Within PBEsol on r2SCAN geometries, Re migration by the vacancy mechanism in TiSi [Pnma] (on Ti's site, paired with a vacancy of Ti, axes b < c < a) (remark: not checked against measurements) is found to have a solute–vacancy binding energy (positive = attractive) of 0.42 eV.
Ge on Ga's site in GaAlSb2 [P-4m2] (an ordered alloy) was studied in r2SCAN+rVV10 with HSE06 band edges (remark: not converged with the cell's size; spin-orbit coupling matters here, and is left out; this method missed its lab check), where its charge-state transition level (1+/0) referenced to the VBM equals 1.02 eV and its charge-state transition level (1+/0) under the CBM equals 0.07 eV.
Within rev-vdW-DF2, the reaction H2O2* → OOH* + H* on Ir(111) precovered with 2.9 CH2CHCH2 per nm² (1.03 nm² cell) is found to have an O-H separation at the saddle point for the dissociating bond of 1.36 Å, a rigid-slab imaginary frequency at the first-order saddle point, given as a positive number of 1032 cm^-1, a Bader charge on the adsorbate in the transition state (net) of -0.26 e and a ΔZPE‡ (forward) of -0.17 eV.
Within HSE06, Au_{i} in cristobalite-like germanium(IV) selenide [#122] (remark: a lower state may be missing; a further charge may be stable; this method missed its lab check) is found to have an upper limit of the stable charge-state range of 1 e and a lowest charge state that is stable of 0.00 e.
Within r²SCAN, an O atom (bonded to 1 Ga and 3 Zn; 3.67 Å from the defect) at interstitial H (charge +1; as a hydroxyl; nearest metals Ga at 2.3 Å, Ga at 2.4 Å, Ga at 2.7 Å, Ga at 3.0 Å and Ga at 3.0 Å) in amorphous In-Ga-Zn oxide (In:Ga:Zn = 1:4:1) (remark: such values missed their lab check; a learned potential made the glass; the sign means little, as η is near 1) is found to have a C_Q(¹⁷O) of 3.42 MHz and a quadrupolar asymmetry parameter ηQ of 0.99.
Ga on As's site next to Te on As's site in zinc-blende GaAs [F-43m] (charge 0, spin 1/2, about Cs symmetry, nucleus: As with 4 Ga at 2.46 to 2.47 Å, 3.99 Å from the atom with the most spin) was studied in HSE06 (remark: the isotropic part lacks core polarization; in a test radical the isotropic part was over 25% off the all-electron value), where its ⁷⁵As isotropic hyperfine coupling constant a_iso equals 55.1 MHz and its b(⁷⁵As) (anisotropic hf term, A∥ = a + 2b) equals 23.4 MHz.
Within r2SCAN molecular dynamics, the recoil ejection of AlF from the surface of AlN(0001) at an F coverage of 3/4 relative to the outermost Al atoms (Al at z_top − 1.69 Å (z_top = highest atom), AlF kicked as one unit along the outward normal with its shared ligands, bonded to the surface via 3 Al-N, 1 Al-F and 1 F-Al, A = 1.00 nm², T = 0 K) (remark: not checked against measurements) is found to have an estimated outward kinetic energy of the ejected AlF2 after a recoil of 13.12 eV of 0.33 eV, an estimated outward kinetic energy of the ejected AlF2 after a recoil of 13.89 eV of 1.09 eV and an estimated outward kinetic energy of the ejected AlF2 after a recoil of 16.88 eV of 3.91 eV.
Within DD-PBE0, N on O's site in amorphous Ga-Zn oxide (Ga:Zn = 5:1) (at an O site originally bonded to Ga at 1.84 Å, Ga at 1.88 Å, Ga at 1.90 Å) (remark: a learned potential made the glass; not checked against measurements, and a related check on crystals missed; a single hole may be bound too weakly; one site in one model) is found to have a charge-state transition level (1+/0) under the CBM of 2.62 eV, a charge-state transition level (0/1−) under the CBM of 1.93 eV, a charge-state transition level (1+/0) referenced to the VBM of 2.09 eV and a charge-state transition level (0/1−) referenced to the VBM of 2.78 eV.
the reaction Cu(acac)* + H* → Cu* + Hacac* on Al/Cu-terminated θ-CuAl2(101) (Hacac: acetylacetone (enol), acac: acetylacetonate) was studied in harmonic transition-state theory on rev-vdW-DF2 (remark: this method missed its lab check on barriers; the surface itself rearranges; a lower path, on which other bonds change too, may exist; an earlier saddle may be higher), where its log10 of the forward rate coefficient in s⁻¹ per surface site at 200 °C, for unit coverages of the reactants equals -4.3, its log10 of the forward rate coefficient in s⁻¹ per surface site at 300 °C, for unit coverages of the reactants equals -1.3, its log10 of the forward rate coefficient in s⁻¹ per surface site at 400 °C, for unit coverages of the reactants equals 0.8 and its log10 of the reverse rate constant in s⁻¹ at 300 °C, per site at unit coverages equals 6.9.
Within HSE06 on r2SCAN geometries, heavily Si-doped GaAlAs2 (P-4m2) with 6.25% substitution on the Ga sublattice (6.8×10²⁰ cm⁻³) (ordered alloy phase, periodic dopants in the neutral charge state, undoped r2SCAN lattice vectors, spin-orbit effects omitted) (remark: not checked against measurements) is found to have a M_rms·V_cell for dopant scattering of electrons (q = 1.11 Å⁻¹, states 0.00 eV from Ec) of 110 eV Å³.
CaO:Mg (rock salt, 4 Mg_Ca in 16 f.u.) (single quasi-random supercell, zero stress) was studied in PBEsol (remark: not checked against measurements), where its total energy minus that of 0.75 rock-salt CaO + 0.25 rock-salt MgO equals 132.6 meV per formula unit.
Within rev-vdW-DF2, the band of the skeletal bend at C bonded to two C and three Ru (mixed with the Ru-C stretch of CH bonded to two C and Ru; bend of CH bonded to two C and Ru; one mode per cell) at the reacting site after the step C5H5* → C5H4* + H* (earlier: Cp is adsorbed alone) on clean Ru(0001) (1.0 nm² supercell) (remark: such values missed their lab check in r2SCAN+rVV10; the product may have lower forms) is found to have a ν̃_harm of 629 cm^-1.
Within LC-ωPBE-D3(BJ)/SMD//B3LYP-D4 with no outer waters, the aqueous conversion of [Sr(C6H5O2)(H2O)7]⁺ (square antiprismatic, singlet, ligand bound by 1 phenolic O, protonated at phenolic O) to [Sr(C6H5O2)(H2O)5]⁺ (pentagonal bipyramidal, singlet, ligand bound by 1 phenolic O and 1 phenolic OH, protonated at coordinated phenolic O) (balanced by liquid water; ligand, in any protonation state: catecholate) (remark: not checked against measurements) is found to have a ΔG°(25 °C) of -8.7 kJ mol⁻¹.
oxygen vacancy near the a-La2O3/a-SiO2 interface (z = 2.2 Å into a-La2O3 (z = 0 at interface 2), bonding neighbors: 4 La) was studied in HSE06 (remark: one site in one model), where its net spin moment, q = +2 equals 0.00 μB and its shortest La–La internuclear distance across the vacancy with defect charge q = +2 equals 4.02 Å.
one H substituting for O in amorphous Al-Sn-Zn oxide (Al:Sn:Zn = 1:2:4) (mean value over the sites) was studied in HSE06 (remark: a learned potential made the glass; not checked against measurements), where its reaction energy of H2 gas with the vacancy to fill it, per H atom, charge 0 empty and +1 filled, Fermi level at the conduction band edge (CBM), negative if favorable equals -0.24 eV and its reaction energy of H2 gas with the vacancy to fill it, per H atom, charge +2 empty and +1 filled, Fermi level at the conduction band edge (CBM), negative if favorable equals -0.62 eV.
thermal ALD of RuAl on Al-terminated RuAl(100) from RuCp2, then AlH3(N(CH3)3) (doses: 10 Pa for 2 s then 100 Pa for 10 s, with 5 s purges) was studied in a mean-field microkinetic model on rev-vdW-DF2 (worse than guessing on published processes) (remark: this model missed its lab check; the model has no sink for the precursor's carbon, so any that stays limits growth; the cycles deposit an excess of the co-reactant's metal; the co-reactant alone keeps depositing its own metal), where its net per-cycle Ru growth at 200 °C equals 0.0060 atoms/nm², its net per-cycle Ru growth at 300 °C equals 0.030 atoms/nm² and its net per-cycle Ru growth at 400 °C equals 0.10 atoms/nm².